Task: estimate the r2SCAN result for a neutral S vacancy (V_S) in KY₂PS₂ (P3̄m1, trigonal) (S-rich regime).
Answer: defect formation enthalpy ΔHf 4.64 eV

Q: What does r2SCAN+rVV10 give for the (001) surface plane of Cu₂TaNiTe₄ (Fmm2, orthorhombic)?
A: The surface energy γ is 0.48 J m⁻².

Q: What does r2SCAN+rVV10 give for the (100) surface of HfZrO4 (P-4m2)?
A: The surface energy γ is 1.76 J m⁻².

Q: What does PBEsol give for Re₃B₄ (P6₃/mmc, hexagonal)?
A: The formation enthalpy is -0.41 eV per atom.

Q: What does the study of adsorption in BEEF-vdW (on RPBE's structures) give for the (100) surface plane of Pd₂ZnAl (I4/mmm, tetragonal) (slab: large)?
A: The BEEF-vdW ensemble spread of the H* binding energy is 0.10 eV, the σ(E_ads) of CO from the BEEF-vdW ensemble is 0.13 eV and the σ_BEEF-vdW(ΔE_ads(H) − ΔE_ads(CO)) is 0.07 eV.

Task: estimate the r2SCAN+rVV10 result for pyrochlore Pb₄Ru₄O₁₃.
Answer: magnetic moment per atom 0.00 μB/atom

Task: estimate the HSE06 result for InAlSi2Se4S2 (I4/mcm).
Answer: calculated E_gap 1.75 eV

Q: What does r2SCANh give for FeCr₇N₁₆ (P6̄m2, hexagonal)?
A: The largest site-resolved magnetic moment is 1.70 μB and the net magnetization is 0.12 T.

Task: estimate the HSE06 result for ordered Ba₀.₅Sr₀.₅O₂ (P4/mmm, tetragonal).
Answer: calculated Eg^dir 4.08 eV, calculated band gap including spin-orbit coupling 4.07 eV, crystallographic density Dx 5.20 g/cm^3 and energy above the convex hull of competing phases 45 meV per atom

Task: estimate the RPBE result for Ti₂ZnN (Cmcm, orthorhombic).
Answer: energy of hydrogen adsorption with the revised Perdew–Burke–Ernzerhof (RPBE) functional -0.47 eV

Task: estimate the r2SCAN result for Nb₆AgTe (Cmcm, orthorhombic).
Answer: energy above the convex hull of competing phases 72 meV per atom and N(EF) 0.78 per eV per atom

Q: What does r2SCAN give for W₃Cu₂SiC (Fd3̄m, cubic)?
A: The formation enthalpy is -0.13 eV per atom.

Task: estimate the LDA result for NbPt7B (P4/mcc).
Answer: crystallographic density Dx 18.74 g/cm^3, energy above the convex hull of competing phases 187 meV per atom and N(EF) 0.67 per eV per atom

Task: estimate the r2SCAN+rVV10 result for Na₂ZnH₂Te (Imm2, orthorhombic).
Answer: volume 19.3 Å³/atom

Q: What does HSE06 give for LiGdGeSiN4 (I-4)?
A: The calculated E_gap is 4.97 eV.

Task: estimate the HSE06 result for Y₃BiN₂ (I4/mmm, tetragonal).
Answer: calculated E_gap 0.00 eV